Computed values

When the gas-phase dissociation Si(CH2SiMe3)Cl3⁺ → SiCl3 + CH2SiMe3⁺ (rearranged) is calculated with ωB97M-V//ωB97X-D3(BJ) (remark: not checked against measurements), the dissociation energy at 0 K is 1.03 eV.
When the 99 O atoms in amorphous In-Ga-Zn oxide (In:Ga:Zn = 2:1:1) (defect-free, quenched sample 7) is calculated with r2SCAN meta-GGA (remark: not checked against measurements; a learned potential made the glass), the average initial-state O 1s binding energy shift of the 4 atoms coordinated by 1 In, 1 Ga and 2 Zn relative to the overall O average is -0.03 eV.
We ran ωB97M(2)//PBE0-D3(BJ) on the gas-phase reaction ZrCpCl3 → ZrCl3 + Cp (remark: not checked against measurements) and found that its bond dissociation enthalpy at 298 K is 425.6 kJ/mol.
We ran transition-state theory on optB88-vdW//r²SCAN+rVV10 on tricarbonyl(trimethylenemethane)ruthenium adsorbed on a full inhibitor layer of acetylacetone (enol) (bound by Hacac → C5H7O2* + ½ H2; 2.5 per nm²) on clean (0001) facet of Ru (1.57 nm² supercell, gas pressure 10 Pa) (remark: not checked against measurements; with estimated vibrations) and found that its log10(equilibrium coverage) of the molecularly adsorbed species at 250 °C, as a fraction of sites and with reactions neglected is -7.8.
When the product complex of the gas-phase reaction Al(CH3)3 + Si(NH2)(OSiH3)3 → Al(CH3)2(NH2) + Si(CH3)(OSiH3)3 (singlet; second reactant: a molecular model of an amino group on oxide; surface modeled: silicon oxynitride) is calculated with ωB97M-V//ωB97X-D3(BJ) (remark: not checked against measurements), the ΔH_298 with respect to the isolated reactants is -123.2 kJ/mol.
We ran GGA-PBEsol on Ru substituting for Al at the Σ5 (310)[001] symmetric tilt grain boundary in CsCl-type IrAl (one solute atom per 0.85 nm²) (remark: not checked against measurements) and found that its Rice-Wang change in work of separation per solute atom, solute at its most stable site on either fracture surface (negative if embrittling) is 1.13 eV.
We ran HSE06 on r²SCAN+rVV10 geometries on Ba-substituted perovskite SrTiO3 (1 Ba on Sr sites per 4 formula units) ((110) film at -2% biaxial strain, space group Pmm2) (remark: not checked against measurements; for one orientation of the dopants; its symmetry isn't settled) and found that its computed bandgap is 3.42 eV.
We ran DFT-LDA on ZrO2 (polar orthorhombic Pca2₁) doped with Ba on 3.12% of the cation sublattice and charge-balanced by vacancies on 1.56% of O sites ((111) film biaxially strained by -2%, one Zr31BaO63 SQS, P reversal in 32 f.u., lowest path found, path unconstrained) (remark: not checked against measurements) and found that its activation barrier for ferroelectric switching is 26.7 meV per formula unit.
We ran PBE0-D3(BJ)//ωB97X-D3(BJ) on the gas-phase ion-pair formation e⁻ + Al(MeCp)Me → Al(MeCp)⁺ + CH3⁻ + e⁻ (remark: not checked against measurements) and found that its 0 K thermochemical limit for the reaction is 8.54 eV.
We ran r²SCAN + Landauer transport on Ti at the Σ3 (111)[1-10] symmetric tilt grain boundary (coherent twin) in fcc Rh (substituting for Rh, 5.33 solute atoms per nm²) (remark: this method missed its lab check on pure metals' clean boundaries; may not be converged) and found that its solute-induced increase in specific grain boundary resistance is 0.239 fΩ m², its specific resistance is 0.313 fΩ m², its average electron reflection coefficient is 40.9 % and its Landauer–Büttiker conductance per unit area is 1.310 ×10¹⁵ S/m².
We ran scalar-relativistic PBE0 on a single gas-phase pair of neutral S and Rb atoms (head-on impact, CM-frame energies, lowest electronic state obtained) (remark: not checked against measurements) and found that its internuclear separation at closest approach for E = 1 eV is 1.970 Å, its internuclear separation at closest approach for E = 3 eV is 1.849 Å, its internuclear separation at closest approach for E = 10 eV is 1.613 Å, its internuclear separation at closest approach for E = 30 eV is 1.337 Å, its internuclear separation at closest approach for E = 100 eV is 1.048 Å and its internuclear separation at closest approach for E = 300 eV is 0.774 Å.
We ran transition-state theory on RPBE//r²SCAN+rVV10 on the reaction Cl* + H* → HCl(g) (recombinative desorption) at neighbouring atoms of two dimers in one row (Ge-Cl and Ge-H) on otherwise clean Ge(001)-2×1, strained by −1.5% in its plane (2.48 nm² cell) (remark: r2SCAN+rVV10 missed its lab check on barriers; the products lie above the transition state) and found that its log10[k(300 °C)/s⁻¹] is 3.3, its log10[k(400 °C)/s⁻¹] is 4.7 and its log10[k(500 °C)/s⁻¹] is 5.8.
When Sn in place of one Pt atom 4.6 Å below the Pt(111) surface is calculated with RPBE on rescaled rev-vdW-DF2 geometries (remark: the same calculation in rev-vdW-DF2 missed its lab check on pure metals), the E_sub (Sn replacing Pt, solid α-Sn and solid Pt references) is -1.24 eV.
We ran ωB97M-V/SMD//B3LYP-D4 on the second intermediate in the aqueous cleavage of the Ge-N bond of Ge(OH)3-NHGe(OH)3 (a cluster model of the oxidised surface of a nitride of Ge) by H2O2 (keeping its O-O bond) (3 further explicit waters, etchant at 1 mol/L, associative path; at this point: adduct) and found that its Wiberg bond index of the Ge–N bond to the leaving group is 0.44, its IAO atomic charge at the Ge centre is 1.70 e and its intrinsic atomic orbital (IAO) charge of the departing nitrogen is -0.89 e.
We ran RPBE//r²SCAN+rVV10 on the reaction Zn* + 2 F* + SiCl4(g) → Zn vacancy + ZnFCl(g) + SiFCl3(g) at a top Zn atom (originally bonded to 5 F) on (110) facet of ZnF2 (surface area of 1.65 nm² per cell) (remark: r2SCAN+rVV10 missed its lab check on which materials etch) and found that its total reaction energy per atom removed is 0.74 eV.
We ran r2SCAN meta-GGA on an In atom (bonded to 5 O and 1 H; to 6 O without the defect; 2.29 Å from the defect) at an O vacancy holding two H (charge +2; as one H on metal and a hydroxyl; the missing O was bonded to 2 In and 1 Ga; nearest metals Ga at 1.8 Å, In at 2.3 Å, In at 2.4 Å, Ga at 3.2 Å and In at 3.4 Å) in underdense amorphous InGaZnO4 of density 5.24 g/cm³ (remark: not checked against measurements; a learned potential made the glass; without the cell's charged background, about 0.2 eV higher per unit of positive charge; with the core hole its sign may differ) and found that its initial-state ΔBE(In 1s) vs. the In mean in the defect-free film is 0.50 eV and its initial-state contribution to the In 1s binding energy shift, referenced to the same atom with no defect present is 0.73 eV.
When the reaction [VOCl2(H2O)3]⁺(aq) ⇌ [VOCl2(OH)(H2O)2](aq) + H⁺(aq) is calculated with ωB97M-V/C-PCM//B3LYP-D4 with no outer waters and a literature proton hydration energy (remark: the same calculation in ωB97M-V/SMD missed its lab check), the −log Ka at 25 °C is -19.0.
We ran r²SCAN+rVV10 on the rutile phase of TiO2 ((110) film strained 25% of the way to the lattice of RuO2, space group Cmmm, the ideal rutile cell's axes a ≤ b) (remark: not checked against measurements; its symmetry isn't settled) and found that its unit cell parameter a is 4.559 Å, its cell length b is 4.559 Å, its lattice parameter c is 2.989 Å, its volume per formula unit is 31.07 Å3 and its max. cell-angle deviation from 90° is 0.1 deg.
When gaseous MoOF3 is calculated with ωB97M-V//ωB97X-D3(BJ), the ground-state spin degeneracy 2S+1 is 2.
When a 3-atom silver nucleus on the surface of monolayer WSe2 (lowest-energy structure found, unreacted with the surface) is calculated with r²SCAN+rVV10 (remark: this method missed its lab check), the binding energy per atom relative to isolated adatoms (positive = bound) is 0.76 eV, the reaction energy for cluster(N) → cluster(N−1) + isolated adatom, all adsorbed is 1.10 eV, the excess energy per atom relative to the bulk metal is 1.70 eV and the average binding energy per atom of the supported cluster, free-atom reference (positive = bound) is 1.47 eV.
When the reaction OctSH → C8H17S* + H* (by S-H scission, on the surface's metal atoms; OctSH = 1-octanethiol) on TiN (100), bare (A = 1.78 nm² per cell) is calculated with RPBE//r²SCAN+rVV10 (remark: not checked against measurements), the E(adsorbed products) − E(separated reactants), with the surface annealed is 0.48 eV.
We ran r²SCAN+rVV10 on the reaction O-H* + Hf(NMe2)4 → O-Hf(NMe2)3* + HNMe2 (Hf(NMe2)4 = tetrakis(dimethylamido)hafnium) at a full inhibitor layer of acetylacetone (enol) (bound by Hacac + OH* → C5H7O2* + H2O; 3.6 per nm²), less one molecule per cell, on amorphous Al2O3 with 7.2 OH per 100 Å² of surface (A = 1.11 nm² per cell) (remark: not checked against measurements; one patch of a glass that a learned potential made; the slab has a lower form) and found that its reaction energy with the products still adsorbed, referenced to the separated reactants is 0.18 eV.
We ran r2SCAN meta-GGA on a Zn atom (bonded to 4 O; 2.57 Å from the defect) at interstitial H (charge -1; as a hydroxyl; nearest metals Zn at 2.4 Å, Zn at 2.4 Å, Zn at 2.6 Å, Zn at 2.7 Å and In at 2.7 Å) in amorphous indium gallium zinc oxide with an atomic ratio of In:Ga:Zn = 1:3:6 (remark: such values missed their lab check; a learned potential made the glass; it may ionize in a larger cell; metals trap two of the electrons, and in HSE06 such forms are almost never as stable as charge +1) and found that its nuclear quadrupole coupling constant C_Q of ⁶⁷Zn is 25.2 MHz and its EFG asymmetry parameter η is 0.01.
We ran HSE06 hybrid DFT on a manganese-for-silicon substitution in alpha-silicon nitride [P31c, No. 159] (6c site, 4 nitrogen neighbours, average distance 1.74 Å, chemical potentials fixed at the pure-element values) (remark: a hybrid suits this metal reservoir poorly; not checked against measurements) and found that its E_form (EF at midgap) is 2.61 eV, its favoured charge state with the Fermi energy at the middle of the band gap is -1 e, its defect formation energy ΔHD,q (q = +1, EF = EV) is 2.97 eV, its defect formation energy ΔHD,q (q = 0, EF = EV) is 3.81 eV, its defect formation energy ΔHD,q (q = -1, EF = EV) is 5.67 eV and its defect formation energy ΔHD,q (q = -2, EF = EV) is 8.99 eV.